Calculations on ZnWNb₆ [I4/mmm, No. 139] with PET-OMat-S (machine-learned potential) yield a Voigt–Reuss–Hill shear modulus of 29.96 GPa, a Young's modulus E in the Hill approximation of 84.87 GPa, a C11 of 223.7 GPa, a C12 of 146.3 GPa, a C13 of 140.4 GPa and a C33 of 221.0 GPa.
Calculations on Zr2N [P42/mnm] with PET-OMAD-S (machine-learned potential) yield a Voigt–Reuss–Hill shear modulus of 94.09 GPa, a Young's modulus E in the Hill approximation of 238.0 GPa, a C11 of 246.9 GPa, a C12 of 149.4 GPa, a C13 of 98.07 GPa and a C33 of 334.8 GPa.
Calculations on Ca₂NBr (calcium nitride bromide) [R-3m, No. 166] with DFT (PBEsol) yield a Voigt–Reuss–Hill shear modulus of 39.23 GPa, a Young's modulus E in the Hill approximation of 96.85 GPa, a C11 of 126.8 GPa, a C12 of 37.12 GPa, a C13 of 28.55 GPa and a C33 of 108.0 GPa.
Calculations on HgTi₂Cl₄ [C2/m, No. 12] with rVV10 yield a Voigt–Reuss–Hill shear modulus of 10.28 GPa, a Young's modulus E in the Hill approximation of 26.54 GPa, a Poisson's ratio (Voigt–Reuss–Hill average) of 0.291, a vL (polycrystal) of 2.890 km/s and a S-wave velocity of the polycrystalline material of 1.570 km/s.
Calculations on In₂Ca₂S₅ [P-3m1, No. 164] with vdW-DF2 yield a Voigt–Reuss–Hill shear modulus of 15.83 GPa, a Young's modulus E in the Hill approximation of 41.06 GPa, a C11 of 70.16 GPa, a C12 of 27.51 GPa and a C13 of 17.50 GPa.
Calculations on Cd2GeSiAs4 [I-4] with PET-OMAD-S (machine-learned potential) yield a Voigt–Reuss–Hill shear modulus of 28.66 GPa, a Young's modulus E in the Hill approximation of 74.40 GPa, a C11 of 90.04 GPa, a C12 of 49.89 GPa, a C13 of 48.29 GPa and a C33 of 80.66 GPa.
With DFT (PBEsol), we obtain for Na₂SnF₆ (sodium hexafluorostannate) [P-31m, No. 162] a Voigt–Reuss–Hill shear modulus of 22.52 GPa, a Young's modulus E in the Hill approximation of 57.40 GPa, a C11 of 64.96 GPa, a C12 of 24.89 GPa and a C13 of 33.89 GPa.
With MACE-MPA-0 (machine-learned potential), we obtain for InCu₂Mg₃ [P4/mmm, No. 123] a Voigt–Reuss–Hill shear modulus of 23.19 GPa, a Young's modulus E in the Hill approximation of 60.11 GPa, a C11 of 77.01 GPa, a C12 of 38.73 GPa, a C13 of 38.88 GPa and a C33 of 58.85 GPa.
With PET-OMAD-S (machine-learned potential), we obtain for BeSiBi₂ [I-42d, No. 122] a Voigt–Reuss–Hill shear modulus of 28.26 GPa, a Young's modulus E in the Hill approximation of 71.72 GPa, a C11 of 75.57 GPa, a C12 of 38.42 GPa, a C13 of 39.30 GPa and a C33 of 80.71 GPa.
Calculations on ordered HgS₀.₄Se₀.₂Te₀.₄ [R3m, No. 160] with DFT (PBEsol) yield a Voigt–Reuss–Hill shear modulus of 13.96 GPa, a Young's modulus E in the Hill approximation of 38.21 GPa, a C11 of 67.80 GPa, a C12 of 41.57 GPa, a C13 of 34.48 GPa and a C33 of 78.67 GPa.
Calculations on SnNi₂ [Fd-3m, No. 227] with DFT (LDA) yield a Voigt–Reuss–Hill shear modulus of 39.31 GPa, a Young's modulus E in the Hill approximation of 109.4 GPa, a C11 of 189.6 GPa, a C12 of 157.2 GPa, a C44 of 70.10 GPa and a Poisson's ratio (Voigt–Reuss–Hill average) of 0.392.
Calculations on Ba3SrHf2Se6S2 [C2] with DFT (PBEsol) yield a Voigt–Reuss–Hill shear modulus of 13.02 GPa, a Young's modulus E in the Hill approximation of 34.36 GPa, a Γ-point frequency of the computational cell's topmost phonon branch of 349.1 1/cm, an E_mix (ref. Ba₃SrHf₂S₈ and Ba₃SrHf₂Se₈, both C2) of -17.22 meV atom⁻¹, a Poisson's ratio (Voigt–Reuss–Hill average) of 0.320 and a vL (polycrystal) of 3.047 km/s.
With SevenNet-l3i5 (machine-learned potential), we obtain for InRu₂Y₃ [P4/mmm, No. 123] a Voigt–Reuss–Hill shear modulus of 18.47 GPa, a Young's modulus E in the Hill approximation of 51.36 GPa, a C11 of 136.0 GPa, a C12 of 70.50 GPa, a C13 of 63.35 GPa and a C33 of 76.84 GPa.
With PET-OMAD-S (machine-learned potential), we obtain for Mg2PbS3 [P-3m1] a Voigt–Reuss–Hill shear modulus of 41.58 GPa, a Young's modulus E in the Hill approximation of 103.3 GPa, a C11 of 115.0 GPa, a C12 of 39.73 GPa, a C13 of 41.68 GPa and a C33 of 126.5 GPa.
With PET-OMat-S (machine-learned potential), we obtain for YAlSn [P-6m2] a Voigt–Reuss–Hill shear modulus of 24.10 GPa, a Young's modulus E in the Hill approximation of 64.45 GPa, a C11 of 103.2 GPa, a C12 of 67.83 GPa, a C13 of 47.67 GPa and a C33 of 76.98 GPa.
Calculations on VRhBa₂O₆ [Fm-3m, No. 225] with PET-MAD-S 1.6 (machine-learned potential) yield a Voigt–Reuss–Hill shear modulus of 98.10 GPa, a Young's modulus E in the Hill approximation of 247.8 GPa, a C11 of 291.6 GPa, a C12 of 115.9 GPa, a C44 of 105.6 GPa and a Poisson's ratio (Voigt–Reuss–Hill average) of 0.263.